Calculated properties

At the r2SCAN+rVV10 level, AlCl3 on partially silylated alpha-cristobalite SiO2(101) with 2.4 OSiMe3 and 2.4 OH per nm² (not dissociated, surface concentration 0.61E14 cm-2) (remark: distant slab atoms move, so it may depend on the cell's size; one of several forms of this termination) shows a net Bader charge on the adsorbate of 0.03 e and a vacuum level shift on adsorption of 0.58 eV.
According to transition-state theory on r2SCAN+rVV10, the reaction N-[C2H6ClSi]* + Ru(EtCp)2 → N-Ru(EtCp)* + [C2H6ClSi]EtCp (Ru(EtCp)2 = bis(ethylcyclopentadienyl)ruthenium) at a full inhibitor layer of dichlorodimethylsilane (bound by SiMe2Cl2 + H* → SiC2H6Cl* + HCl; 2.6 per nm²), less one molecule per cell, on amorphous Si3N4 with 4.3 NH2 and 4.3 NH per 100 Å² of surface (at a gas pressure of 10 Pa, in a 1.16 nm² simulation cell) (remark: not checked against measurements; from a constrained structure, not a true saddle; its edge-sharing tetrahedra may be unusually reactive; one patch of a glass that a learned potential made; the final products' energy is unknown; the slab has a lower form; with estimated vibrations) has a log10 of the net rate per site in s⁻¹, ignoring competing reactions (150 °C) of -62.3, a log10 of the net rate per site in s⁻¹, ignoring competing reactions (250 °C) of -50.7 and a log10 of the net rate per site in s⁻¹, ignoring competing reactions (350 °C) of -42.8.
At the B2GP-PLYP-D3(BJ)//ωB97X-D3(BJ) level, the electron-impact fragmentation of PbF2 gas into the cation PbF⁺ and the atomic anion F⁻ (remark: not checked against measurements) shows a thermochemical threshold energy at 0 K of 8.57 eV.
At the r2SCAN ΔSCF level, an In atom (with a share of the trapped electrons; neighbours O at 2.18, 2.26, 2.26, 2.34 and 2.43 Å; nearest metal In at 2.80 Å; 2.59 Å from the defect) at interstitial H (charge -1; as a hydroxyl; nearest metals In at 2.6 Å, In at 2.6 Å, Zn at 2.7 Å, In at 2.7 Å and Zn at 2.7 Å) in amorphous In-Zn oxide (In:Zn = 1:1) (remark: not checked against measurements; a learned potential made the glass; the structure isn't a minimum in HSE06; it may ionize in a larger cell; metals trap two of the electrons, and in HSE06 such forms are almost never as stable as charge +1; includes a lasting rearrangement of the glass; without the cell's charged background, about 0.2 eV higher per unit of positive charge) shows a core-level In 3d binding-energy shift (relative to its element's mean in the defect-free film) of 0.01 eV.